Calculated properties

r2SCAN+rVV10 gives AuBi₂In₆ [P2/m] an absorption of a small sphere in water (400 to 700 nm) of 10 μm²/μm³ and an absorption of a small sphere in water (700 to 1350 nm) of 3.2 μm²/μm³.
r2SCAN+rVV10 shifted to the HSE06 gap gives Dy₂In₃NdSe₆ [C2/m] a refractive index at long wavelengths of 2.93, an electronic permittivity of 8.58, a refractive index at 589 nm of 3.43, a birefringence at long wavelengths of 0.160, a birefringence at 589 nm of 0.392 and an onset of direct absorption at 1 per μm of 2.07 eV.
r2SCAN+rVV10 gives CsI₆K₂Na₃ [C2/m] a volume of 39.7 Å³ per atom.
r2SCAN predicts that Zr2SnC MAX phase [P63/mmc] has a mean interband ε2 from 800 to 2500 nm of 22.
r2SCAN predicts that KTaP2O6(P2O7) [P212121] has a cohesive energy with spin-orbit coupling of 5.59 eV/atom.
HSE06 predicts that CeCoCsSe₃ [Cmcm] has a calculated band gap of 1.45 eV.
r2SCAN shifted to the HSE06 gap predicts that F₈HgK₂Sr [P2/m] has a calculated onset above band gap of 0.14 eV, an onset of direct absorption at 10 per μm of 1.71 eV and an efficiency of an ideal solar cell 0.5 μm thick by direct absorption of 27.0 %.
r2SCAN gives recoil-free γ-ray resonance absorption by iridium-193 in FeIr₉Zr₂ [P4/mmm] a mean isomer shift against Ir metal of 0.51 mm/s.
r2SCAN predicts that CaF₆Rb₂Zn [Fm-3m] has an electrons per atom (filled shells, Rb 4p) of 6.0, a band centre from the valence band top (filled shells, Rb 4p) of -7.63 eV, an electrons per atom (filled shells, Zn 3d) of 10, a band centre from the valence band top (filled shells, Zn 3d) of -2.43 eV, an electrons per atom (filled shells, F 2p) of 5.8 and a band centre from the valence band top (filled shells, F 2p) of -1.80 eV.
r2SCAN gives Sc₂Se₄Sn [Cmcm] a hole mass (along a) of 0.36 m_e, a hole mass (along b) of 0.43 m_e and a hole mass (along c) of 1.8 m_e.
r2SCAN+rVV10 predicts that C₁₃H₁₂O₂S₂ [P2₁] has an electron density of states mass of 11 m_e, an effective density of conduction states at 300 K of 9.5e+20 per cm³, a distance to the next conduction band of 0.00 eV, a hole mass of 6.3 m_e, a hole density of states mass of 9.4 m_e and an effective density of valence states at 300 K of 7.3e+20 per cm³.
r2SCAN predicts that YFe2Si2B [P4/mmm] has a nearest neighbours (Fe–B) of 1.98 Å, a nearest neighbours (Si–Si) of 2.40 Å and a nearest neighbours (Y–B) of 2.58 Å.
r2SCAN predicts that Nb₂Te₃ [P2₁/m] has an elastic constant (C44) of 46.5 GPa, an elastic constant (C55) of 33.0 GPa, an elastic constant (C66) of 26.8 GPa, an elastic constant (C15) of 29.8 GPa, an elastic constant (C25) of 8.5 GPa and an elastic constant (C35) of 17.0 GPa.
r2SCAN+U gives B₅CoLaO₁₀ [P2₁/c] a shear modulus of 77.5 GPa, a Young's modulus of 200 GPa, a Poisson ratio of 0.29, a density of 4.29 g/cm³, a hydrostatic bulk modulus of 157 GPa and a universal anisotropy index of 0.63.
r2SCAN predicts that Au₂La₃Si₄Zn₂ [Immm] has a permittivity at 633 nm (ε1) of 7.2 and a permittivity at 633 nm (ε2) of 21.
r2SCAN gives Ba₃In₂Pt₄Zn₂ [P-3m1] an electrons per atom (filled shells, In 5s) of 1.4, a band centre from the Fermi level (filled shells, In 5s) of -5.40 eV, an electrons per atom (filled shells, In 5p) of 1.9 and a band centre from the Fermi level (filled shells, In 5p) of -3.41 eV.
r2SCAN gives NaSc(CN2)2 [Pbcn] an electron mass (along a) of 1.2 m_e, an electron mass (along c) of 5.1 m_e and an electron mass (along b) of 12 m_e.
r2SCAN gives chalcopyrite zinc germanium diarsenide [I-42d] a mean Bader charge (Zn) of 0.57 e, a mean Bader charge (Ge) of 0.53 e and a mean Bader charge (As) of -0.55 e.
r2SCAN gives Fe₄HfIr [F-43m] a field gradient Vzz (Hf) of 0.00 ×10²¹ V/m², a field gradient Vzz (Fe) of -5.95 ×10²¹ V/m², a field gradient's asymmetry (Fe) of 0.00 and a field gradient Vzz (Ir) of 0.00 ×10²¹ V/m².
r2SCAN+rVV10 gives MnS2 [C2/m] a quadrupole coupling size (S) of 4.43 MHz and a highest NQR line (S) of 2.22 MHz.
r2SCAN+rVV10 gives BaS₈Zr₄ [R-3m] a colour CIELAB (L*) of 56, a colour CIELAB (a*) of -5, a colour CIELAB (b*) of -14 and a colour CIELAB (C*) of 15.
r2SCAN predicts that C₃CrSc₂ [Pbam] has a density of 4.42 g/cm³.
HSE06 predicts that BiF₅Mg [C2/c] has a calculated least direct gap of 6.64 eV, a calculated band gap with spin-orbit coupling of 5.63 eV and a calculated least direct gap with spin-orbit coupling of 5.81 eV.
r2SCAN predicts that K₂S₄Zn₃ [Ibam] has a field gradient Vzz (K) of 0.64 ×10²¹ V/m², a field gradient's asymmetry (K) of 0.37, a quadrupole coupling size (K) of 0.936 MHz, a highest NQR line (K) of 0.478 MHz, a field gradient Vzz (S) of -3.48 ×10²¹ V/m² and a field gradient's asymmetry (S) of 0.93.